{"formula": "single Nb atom adsorbed on Zr(0001)", "xc": "r2SCAN+rVV10", "remark": "this method missed its lab check on barriers; probably depends on the cell's size; the slab's magnetism may be an artefact", "adatom–substrate atom exchange barrier [eV]": 0.850}
{"formula": "single Au atom adsorbed on Mo(100)", "xc": "r2SCAN+rVV10", "remark": "this method missed its lab check on barriers; probably depends on the cell's size; the slab's magnetism may be an artefact", "adatom–substrate atom exchange barrier [eV]": 1.216}